First-principles data

Formula & Symmetry & System & Functional & Remark & m$_e$* [m_e] \\
\hline
AlH3 & R-3c & -1.6% biaxial strain in the (0001) plane & LDA & - & 0.31 \\
Hf$_2$PbCaO$_6$ & P4/mmm & - & GGA-PBE & doubtful & 0.71 \\
Zn$_3$BeS$_4$ & P3m1 & +2% (11$\bar{2}$0) biaxial strain & PBEsol+D3 & - & 0.20 \\
Sn$_2$AlCuP$_4$ & I$\bar{4}$ & - & PBEsol+U & doubtful & 0.09 \\
SnGeSe2 & - & sheet, +2% biaxial strain in its plane & GGA-PBE & doubtful & 0.19 \\
erniggliite (Tl$_2$As$_2$SnS$_6$) & - & [0001] axis strained uniaxially by +0.5% & GGA-PBE & - & 0.52 \\
B$_2$NAs & P$\bar{6}$m2 & - & rev-vdW-DF2 & - & 0.33 \\
SnHfSr$_2$O$_6$ & I4/m & at a pressure of 6 GPa & GGA-PBE & - & 0.39 \\
PtHfS$_2$Se$_2$ & P2/m & - & PBE+D3(BJ) & doubtful & 0.46 \\
Al2AsNO8 & P222 & - & PBE+D3(BJ) & - & 0.69 \\
ordered W$_{0.5}$Mo$_{0.5}$SSe & Cm & +3.6% strain along [001], no Poisson relaxation & GGA-PBE & - & 0.97 \\
Cd$_3$PbS$_4$ & R3m & - & optB88-vdW & - & 0.23 \\